DFT results

Bi₂Mg₄O₉ (No. 60) | r²SCAN | Wulff shape elongation 1.02 | equilibrium crystal shape (ECS) flatness 1.02 | area fraction of the dominant facet family in the Wulff shape 30 % | ⟨γ⟩_Wulff 1.32 J m-2 | formation energy E_f of 5 nm NPs -1.897 eV atom⁻¹ | sphericity Ψ of the equilibrium particle shape 0.95
Tl2NbV5O16 (P-1) | r²SCAN (remark: with most of the surface rearranged) | Wulff shape elongation 1.21 | equilibrium crystal shape (ECS) flatness 1.1